DFT results

Formula  Symmetry  Case  Method  Computed bandgap energy [eV]  measured
zinc-blende cadmium monosulfide  -  +3% strain applied along the [110] axis  DFT-LDA  0.9  unstrained CdS (cubic, F-43m): band gap = 2.41 eV
InRu2Ta  Fm-3m, #225  +2.25% [110]/[001] shear strain  r²SCAN+SOC  0.0  -
AgIn2NiPd2  P3m1, #156  using the NiAgCu2In2 cell parameters  HSEsol  0.0  -
hexagonal niobium diboride  -  -  GW (G0W0 from PBE)  0.0  band gap = 0 eV (AlB2 type, a metal, no gap)
InGaSSe  P3m1  -  rev-vdW-DF2  0.3  -
B19 TiPd  Pmma  +1% uniaxial strain along [001]  LDA (VWN)  0.0  -
CuHfLiSn4Ti  Pmm2, #25  -  rSCAN  0.0  -
Rh2Pd7  Fmmm  -  HSE  0.0  -
Mo2S2Se4Ta  P3m1, #156  -  HSE06+D3(BJ)  0.0  -
SnZrO3  Amm2  -  HSE  2.9  -
NiTi2Zn5  I4/mmm, #139  -  r²SCAN+rVV10  0.0  -
C6HCl2N3O6  C2  at 1.5 GPa  r²SCAN+D3(BJ)-ATM  2.8  -
Co2Ru3  I4/mmm, #139  under uniaxial strain of +2.4% in the [001] direction, other dimensions fixed  HSE  0.0  -
La4Mg4N4O3S  Cm, #8  +4.5% equibiaxial strain in (001), other strain components zero  PBEsol0  2.4  -
Cr2FeGaN  P4/mmm, #123  (001) biaxial strain, ε = -1.2%  HSE  0.0  -
AgCNO  Cm, #8  -  DD-r²SCANH  5.0  -